Calculated properties

DFT (r2SCAN) predicts that monoclinic La2PdSi2 (C2/m) has a volume of 23.9 Å³/atom. r²SCAN+rVV10 gives C18H30Cl2O2P2PtS2 (P-1) a volume of 9.8 Å³/atom. r²SCAN+rVV10 predicts that Ba2GaSnSe5 (Cmc21) has a volume of 28.8 Å³/atom. DFT (r2SCAN) gives Ca2MgAu2 (C2/m) a volume of 24.8 Å³/atom. r²SCAN+U gives CeAgMnF6 (P-31c) a volume of 15.8 Å³/atom. r²SCAN+U predicts that trigonal Ba3CrPu2O9 (P3m1) has a volume of 15.2 Å³/atom. DFT (r2SCAN) gives RhIrIn2 (P4/mmm) a volume of 16.6 Å³/atom. DFT (r2SCAN) gives orthorhombic La6PtN4 (Cmcm) a volume of 21.2 Å³/atom.